Simulation summary

When BiCoO5As in P-1 is calculated with r²SCAN+U and HSE06, the low-frequency dielectric constant is 13.2.
When NiLa4LiO8 in Cmmm is calculated with r²SCAN+U and HSE06, the low-frequency dielectric constant is 35.2.
We ran DFT (r2SCAN) on IrSiTe in P2_1/c and found that its low-frequency dielectric constant is 22.2.
We ran DFT (r2SCAN) on GaBiO3 in Cm and found that its low-frequency dielectric constant is 35.8.
When GaNaO2 in Pna2_1 is calculated with DFT (r2SCAN), the low-frequency dielectric constant is 6.2.
We ran r²SCAN+U and HSE06 on Co2ZnF6 in P-31m and found that its low-frequency dielectric constant is 6.8.
When Mg4Sb2O in I4/mmm is calculated with DFT (r2SCAN), the low-frequency dielectric constant is 25.8.
We ran r²SCAN+U and HSE06 on CrMn2O4 in C2/c and found that its low-frequency dielectric constant is 10.1.
When MgNa4Si2Se6 in C2 is calculated with DFT (r2SCAN), the low-frequency dielectric constant is 9.7.
When RbCON4H in P-1 is calculated with DFT (r2SCAN), the low-frequency dielectric constant is 4.6.
When Ni7Ba6F26 in Immm is calculated with r²SCAN+U and HSE06 (remark: has imaginary modes), the low-frequency dielectric constant is 9.9.
We ran DFT (r2SCAN) on Ga2Ca3P4 in Pnnm and found that its low-frequency dielectric constant is 16.4.
We ran DFT (r2SCAN) on CsSi(P2O7)F in P21 and found that its low-frequency dielectric constant is 5.7.
We ran DFT (r2SCAN) on ZrGeO4 in I4_1/amd and found that its low-frequency dielectric constant is 14.6.
We ran DFT (r2SCAN) on epsilon-Bi2O3 and found that its low-frequency dielectric constant is 31.1. As measured, Bi2O3 (P21/c) has a static permittivity of 18.2 (298 K, at 2 MHz).
When Mn3Si2Te6 in P-31c is calculated with r²SCAN+rVV10 and HSE06, the low-frequency dielectric constant is 15.2.